Er-doped monoclinic HfO2 (P21/c) with Er on 6.25% of cation sites and charge-compensating vacancies on 1.56% of O sites (polar-phase (111) in-plane lattice, ε∥ = +2%, this phase in its lowest-energy epitaxial orientation, single quasirandom Hf30Er2O63 supercell) was studied in r2SCAN (remark: not checked against measurements), where its shortest cell edge in the pseudocubic setting equals 4.977 Å, its bpc (apc ≤ bpc ≤ cpc) equals 5.138 Å and its longest pseudocubic axis equals 5.315 Å. the gas-phase ion-pair formation e⁻ + SiF(OMe) → SiF⁺ + OCH3⁻ + e⁻ was studied in B2GP-PLYP-D3(BJ)//ωB97X-D3(BJ) (remark: not checked against measurements), where its thermodynamic threshold (T = 0 K) equals 10.80 eV. Within r2SCAN+rVV10, a slab model of the tetragonal HfO2 (101) surface (P42/nmc, free-standing, 5 cation layers) (indices for (a, b, c) = (3.6, 3.6, 5.2) Å, 1 NH3(ads) per 45 Å² on each side) (remark: not checked against measurements; it may have no barrier to the lower form; only metastable) is found to have a cation interlayer relaxation Δd_1,2 vs. bulk (counted from the surface inward, top and bottom averaged) of -0.7 % and a cation interlayer relaxation Δd_2,3 vs. bulk (counted from the surface inward, top and bottom averaged) of 0.0 %. Within BEEF-vdW on rescaled rev-vdW-DF2 geometries, substitutional Cl at a lattice site 2.3 Å below the stepped Mo(321) surface (remark: the same calculation in rev-vdW-DF2 missed its lab check on pure metals) is found to have a reaction energy for substituting Cl for Mo, consuming HCl(g) and yielding ½ H2(g) and Mo(s) of 4.11 eV and a ΔE_seg (this site minus the equivalent site at 4.0 Å depth) of 0.07 eV. Zn_Al at the (11-20) prismatic stacking fault in AlN (space group P6_3mc) (displacement vector 1/2[1-101], charge state -1) was studied in r2SCAN (remark: not checked against measurements), where its segregation energy at the site closest to the fault plane (negative = bound) equals -0.274 eV. Mo(CO)6 adsorbed on a full inhibitor layer of 1-hexyne (bound by BuCCH → C6H9* + ½ H2; 5.4 per nm²) on bare W(110) slab (1.48 nm² surface unit cell) was studied in r2SCAN+rVV10 (remark: not checked against measurements), where its energy of molecular adsorption, with negative values meaning bound equals -0.46 eV. Within rev-vdW-DF2//r2SCAN+rVV10, the reaction H* + H* → H2(g) (recombinative desorption) at two bonded surface atoms (Ga-H and N-H) on otherwise clean GaN(10-10), with one In atom in the nearest like top site that isn't bonded to the site (1.32 nm² cell) (remark: not checked against measurements) is found to have an overall reaction energy, products separated of 1.73 eV, an E_rxn, adsorbed final state, no desorption of 1.63 eV and a desorption energy of the gaseous product of 0.10 eV. Within r2SCAN, a Zn atom (bonded to 3 O and 1 H; to 4 O without the defect; 1.74 Å from the defect) at interstitial H (charge -1; as H on metal; nearest metals Ga at 1.7 Å, Zn at 1.7 Å, Ga at 3.0 Å, In at 3.3 Å and Ga at 3.4 Å) in a-InGaZnO4 (remark: such values missed their lab check; a learned potential made the glass; the structure isn't a minimum in HSE06; usually not the lowest form at this charge) is found to have a ⁶⁷Zn quadrupolar coupling constant C_Q of -18.7 MHz and an asymmetry parameter of the nuclear quadrupole interaction of 0.02. The removal of one surface atom as GaF3(g) on pristine GaN(10-10) after adsorption of 3.0 HF/nm² (surface unit cell of 0.99 nm²) was studied in RPBE//r2SCAN+rVV10 (remark: not checked against measurements; an upper bound), where its energy cost of removal at the easiest site found, with any ligands abstracted from the surface equals 5.25 eV. InCl3(ads) on a-Al2O3, OH site density 7.2 /nm² (coverage 0.90 × 10¹⁴ cm⁻², molecular state) was studied in ωB97M-V//r2SCAN+rVV10 (remark: not checked against measurements; one small patch, and a learned potential made the glass; counts from the monomer, though the vapour can be largely dimers; the surface is metastable, as it has a lower form; a bond of the surface opens), where its E_ads (negative for stable adsorption) equals -2.47 eV. Within PBEsol, random substitution of silicon by phosphorus in MoSi2 (space group I4/mmm) (3.2 defects per 100 lattice sites, i.e. 5% of the Si sublattice) is found to have a N(EF) of 0.15 states/(eV atom). Within HISS, N_O in amorphous In-Ga oxide (In:Ga = 1:1) (first shell of the O site before the defect is introduced: Ga at 1.83 Å, In at 2.09 and 2.10 Å) (remark: a learned potential made the glass; not checked against measurements, and a related check on crystals missed; a single hole may be bound too weakly; one site in one model; includes a lasting rearrangement of the glass) is found to have a U_eff of 2.13 eV. An O atom (bonded to 1 In, 1 Ga and 1 Zn; 2.90 Å from the defect) at an O vacancy holding one H (charge +1; as H on metal; the missing O was bonded to 1 In and 2 Ga; nearest metals In at 1.9 Å, Ga at 2.4 Å, Ga at 2.7 Å, Zn at 3.2 Å and Zn at 3.3 Å) in amorphous In-Ga-Zn oxide (In:Ga:Zn = 2:1:1) was studied in HSE06 on r2SCAN geometries (remark: such values missed their lab check; a learned potential made the glass), where its oxygen-17 quadrupolar coupling C_Q equals 4.84 MHz. The reaction O-H* + O-SiPh(OMe)2* → (O)2SiPh(OMe)* + MeOH (later ligand exchange; following O-H* + SiPh(OMe)3 → O-SiPh(OMe)2* + MeOH; the grafted Si is bonded to one O of the surface) on a-SiO2 with 4.1 OH/nm² (surface cell area 1.45 nm²) was studied in r2SCAN+rVV10 (remark: not checked against measurements; one patch of a glass that a learned potential made), where its energy of reaction to the separated products, best of the sites examined equals 0.79 eV. Within r2SCAN, Ga8Ir3Lu3 (space group Immm) (lattice constants ordered as a < b < c) is found to have a cell length a of 4.125 Å, a lattice constant b of 9.696 Å and a c lattice constant of 12.196 Å. the reaction IrOF3(g) + e⁻ → IrF3⁺(g) + O(g) + 2e⁻ was studied in ωB97M-V//ωB97X-D3(BJ) (remark: not checked against measurements; unsure, as CCSD(T) disagrees; includes a large, rough spin-orbit shift; a ground state's spin is unsure), where its thermodynamic threshold (T = 0 K) equals 14.54 eV. the gas-phase dissociative electron attachment e⁻ + AsO2(OH) → AsO(OH)⁻ + O was studied in B2GP-PLYP-D3(BJ)//ωB97X-D3(BJ) (remark: not checked against measurements), where its thermodynamic threshold (T = 0 K) equals 1.94 eV. Within transition-state theory with Eckart tunneling on r2SCAN-D4//ωB97X-D3(BJ), the gas-phase reaction NbF5 + H2O2 → Nb(OOH)F4 + HF (remark: the same calculation in ωB97M-V missed its lab check on rates) is found to have a base-10 logarithm of the limiting high-pressure rate constant k∞ in cm³ molecule⁻¹ s⁻¹ at 100 °C of -15.3, a base-10 logarithm of the limiting high-pressure rate constant k∞ in cm³ molecule⁻¹ s⁻¹ at 200 °C of -15.0, a base-10 logarithm of the limiting high-pressure rate constant k∞ in cm³ molecule⁻¹ s⁻¹ at 300 °C of -14.7 and a base-10 logarithm of the limiting high-pressure rate constant k∞ in cm³ molecule⁻¹ s⁻¹ at 400 °C of -14.5. Within r2SCAN ΔSCF on r2SCAN+rVV10 geometries, an N atom (bonded to H and 2 C) of intact adsorbed imidazole on (0001) face of ruthenium with 25% of its hcp hollows filled by oxygen in a 2×2 superstructure (coverage 0.99 × 10¹⁴ cm⁻²) (remark: not checked against measurements; the hole is probably overscreened in this small cell) is found to have a core-level N 1s binding-energy shift (relative to N bonded to H and 2 C in gaseous imidazole, after adding the adsorbate-free surface's work function) of -0.25 eV and a final-state (screening) part of the N 1s shift (relative to N bonded to H and 2 C in gaseous imidazole, after adding the adsorbate-free surface's work function) of -2.17 eV. the gas-phase reaction P(NHMe)3 → P(NHMe)2 + NHMe was studied in PBE0-D3(BJ), where its P-L bond length in the reactant (L = leaving ligand, bound through N) equals 1.725 Å, its sum of Wiberg-Mayer bond orders to the leaving ligand equals 0.86, its relaxed force constant of the cleaved bond, before cleavage equals 348 N/m, its net charge on the dissociating ligand in the undissociated reactant from Bader analysis equals -0.68 e and its electronic bond dissociation energy without fragment relaxation equals 351 kJ mol⁻¹. Within HSE06, interstitial hydrogen near the interface between amorphous HfO2 and the underlying amorphous InGaZnO4 (3.7 Å from interface 2 in a-HfO2, bonded to 1 O for q = +1 and to 2 Hf for q = -1, EF at the VBM of a-InGaZnO4, relative to H2 molecules) (remark: one site in one model; its depth differs with its charge; not checked against measurements) is found to have a defect formation energy in charge state -1 of 4.38 eV. zinc blende ZnO with Be on 8.33% of the cation sites (stress-free, one quasi-random Zn44Be4O48 cell) was studied in PBEsol (remark: not checked against measurements), where its cell length a equals 4.481 Å. A B-on-Si substitution in ordered Ge0.25Si0.75 (space group P-4m2) (at the 1c position of the ordered alloy, a site surrounded by 4 Si at 2.36 Å on average, with chemical potentials set to their elemental values) was studied in HSE06 (remark: not checked against measurements), where its ΔHf (EF = E_VBM + Eg/2) equals 0.73 eV, its defect charge state q (EF at midgap) equals -1 e and its formation energy at the VBM for charge state -1 equals 1.19 eV. A C interstitial defect in AlRh (space group Pm-3m) was studied in RPBE (remark: not checked against measurements), where its ΔEf relative to the most stable C site (Rh-rich limit set by E_f = 0 for a native defect) equals 0.40 eV, its ΔEf relative to the most stable C site (Al-rich limit set by E_f = 0 for a native defect) equals 0.99 eV and its defect formation energy relative to the lowest-energy C site, with chemical potentials halfway between their extremes equals 0.24 eV.